First-principles data

Formula  Symmetry  Case  Functional  Remark  Result
HgZn2Te3  Cc  (010) surface, 19.8 Å film  r2SCAN meta-GGA  -  E_surf 0.2 J/m²
orthorhombic O5Ta2  Cmmm  Ru substitutional on Ta, 1 in 8  MGGAC  doubtful: differences from other cells or methods may come from unequal k-meshes, smearings or other settings  maximum site-projected spin moment 2.026 μ_B
monoclinic Ge2SbTe3  P21/m  -  HSE06 hybrid DFT  -  computed bandgap 0.0 eV
WPd2Au2  Cm  -  DFT-LDA  -  density of states N(E) averaged over approximately EF ± 0.4 eV 0.570 states/eV per atom
orthorhombic Co2Y2Zn  Immm  (100)-oriented surface, 4.0 Å film  HISS  doubtful: it includes the strain energy of another functional's geometry  E_surf 1.3 J/m²
Ge2Mn2Zr  -  film, in (100) orientation,, about 8 Å thick (on the ordered crystal's own axes)  r2SCAN meta-GGA  doubtful  workfunction 4.5 eV
rhombohedral Al3In2N7Sc2  R-3m  -  r2SCAN meta-GGA  -  cell parameter a 3.090 Å; length of lattice vector c 53.01 Å
tetragonal ScSiTi  P4/nmm  (001)-oriented surface, 14.3 Å film  optPBE-vdW  -  density of states N(E) averaged over approximately EF ± 0.2 eV 0.837 states/eV per atom
trigonal Ga2Si2Sr  P-3m1  (11-20)-oriented surface, 4.2 Å film  DFT (PBEsol)  -  E_vac − E_CBM 3.5 eV
MnNiP  P4/nmm  -  r2SCAN+rVV10  -  computed bandgap 0.0 eV
MgZn6O7  I-4m2  Al substituting for Zn (site 1 of 3), 8.33% Al  HSE06 hybrid DFT  -  computed largest spacing between adjacent energy levels near the Fermi level 2.057 eV; computed electronic gap between occupied and empty levels 0.000 eV
orthorhombic Ba2SeTe  Pmmn  (010)-oriented surface, 13.5 Å film  DFT (PBEsol)  -  E_surf 0.3 J/m²
tetragonal HfN5Ti4  I4/mmm  (110)-oriented surface, 4.3 Å film  DFT (PBEsol)  -  E_surf 1.6 J/m²
orthorhombic B4Co3Fe4Ni  Amm2  Mo substitutional on Fe (site 2 of 3), 1 in 12  HSE06 hybrid DFT  -  density of states N(E) averaged over approximately EF ± 0.4 eV 0.251 states/eV per atom; spin polarization near EF -13.00 %; net spin magnetization integrated over the cell 47.53 μ_B; maximum site-projected spin moment 3.113 μ_B
In3AlAs4  Amm2  neutral In vacancy (site 2 of 2), 32-atom cell  r2SCAN+D3(BJ)  -  computed largest spacing between adjacent energy levels near the Fermi level 0.619 eV; computed electronic gap between occupied and empty levels 0.000 eV
orthorhombic Al3In5Sb8  Amm2  Ge substitutional on Sb (site 4 of 6), 1 in 16  r2SCAN+D3(BJ)  doubtful: it includes the strain energy of another functional's geometry  energy of substitution 0.9 eV